First-principles data

With r²SCAN+SOC, we obtain for SrMg6Sn2 in P4/mmm (remark: doubtful) a density of states within about 0.4 eV of the Fermi level of 0.327 states/eV per atom. With HSE06, we obtain for P substituting for N (next to 1 Y and 5 Zr) in YZr2N3 in I4/mmm (1 in 15) a density of states within about 0.4 eV of the Fermi level of 0.208 states/eV per atom. With r2SCAN, we obtain for an In atom occupying a Mn lattice site in Fe3 Mn1 Se4 in #111 (1 of 4 replaced) a density of states within about 0.4 eV of the Fermi level of 0.415 states/eV per atom, a spin polarisation near the Fermi level of -13.06 %, a net spin moment of the cell of 1.995 μB and a largest spin moment on one atom of 3.756 μB. With HISS, we obtain for Ge substituting for C in Zr4CN3 in P4/mmm (1 in 4) a density of states within about 0.4 eV of the Fermi level of 0.246 states/eV per atom. Calculations on Fe2 Ni1 V1 in #123 with r2SCAN (remark: doubtful) yield a density of states within about 0.4 eV of the Fermi level of 0.578 states/eV per atom, a spin polarisation near the Fermi level of -84.42 % and a largest spin moment on one atom of 2.442 μB. Calculations on As4 Au1 Cu3 Sr2 in #115 with AM05 yield a density of states within about 0.4 eV of the Fermi level of 0.343 states/eV per atom. With r2SCAN, we obtain for Mo4 Nb3 W1 in #123 a density of states within about 0.4 eV of the Fermi level of 0.554 states/eV per atom. Calculations on a Ga atom occupying a Si lattice site (next to 6 Ti and 3 Zr) in Si1 Ti1 Zr1 in #157 (1 of 9 replaced) with SG4 yield a density of states within about 0.4 eV of the Fermi level of 0.849 states/eV per atom.